Computed values

## magnesium beryllium telluride MgBe₂Te₃ in Cc
hybrid DFT (HSE06) results
computed bandgap energy: 2.77 eV

## Y17CoZr6O36 in P1
DFT (r2SCAN) results
computed bandgap energy: 0.81 eV

## potassium lanthanum selenide KLa₅Se₈ in I4̄
hybrid DFT (HSE06) results
computed bandgap energy: 2.47 eV

## MgHgCd2Se4 in I-42m
hybrid DFT (HSE06) results
computed bandgap energy: 1.61 eV

## rubidium palladium fluoride Rb₂PdF₅ in P4/mmm
hybrid DFT (HSE06) results
computed bandgap energy: 2.96 eV

## Y₈Si₆BPO₂₈ in Cm, treated as non-magnetic
r2SCAN0 results
computed bandgap energy: 7.05 eV

## holmium magnesium telluride Ho₂MgTe₄ in Fd3̄m
hybrid DFT (HSE06) results
remark: 4f levels left out
computed bandgap energy: 1.26 eV

## AgZnGaTe3 in C2221
hybrid DFT (HSE06) results
computed bandgap energy: 1.46 eV